When Ba₂CeMoS₆ (P4/mmm) is calculated with PBEsol, the net moment is 0.1 μB per atom. When HgFeGe₂O₆ (C222) is calculated with PBE+U, the net moment is 0.0 μB per atom. We ran r2SCAN on ThCr2Si2-type BaCo₂As₂ and found that its net moment is 0.3 μB per atom. We ran PBEsol on KFeTe₂ (C2/c) (under biaxial strain of +3% in the (010) plane) and found that its net moment is 0.0 μB per atom. When an ultrathin sheet of CuCl₂ (copper(II) chloride) (uniaxial strain of +1.5% in the sheet plane, transverse to the shortest primitive vector) is calculated with PBE (remark: doubtful), the net moment is 0.0 μB per atom. We ran PBEsol on VNbO₄ (Cmmm) and found that its net moment is 0.3 μB per atom. We ran PBEsol on HfZrCr₄N₆ (P3m1) and found that its net moment is 0.8 μB per atom. When FeGeO3 (C2/c) is calculated with HSE03, the net moment is 0.8 μB per atom. When VSnS₂Se₂ (P3m1) ((0001)-plane biaxial strain: +2.25%, cell clamped out of plane) is calculated with LDA, the net moment is 0.2 μB per atom. When VNbSe₄ (Cmmm) ((001)-plane biaxial strain: +2%, cell clamped out of plane) is calculated with PBE, the net moment is 0.1 μB per atom. When MnSe₂ (manganese diselenide) (Pa-3) is calculated with PBE (remark: not the ground state), the net moment is 0.3 μB per atom. Experimentally, MnSe2 (P-3m1) has a saturation moment per atom of 1.3 μB (monolayer, film, approximate, MBE-grown on GaSe-seeded GaAs). When Na2CoV3O8 (R3c) is calculated with r2SCAN, the net moment is 0.0 μB per atom.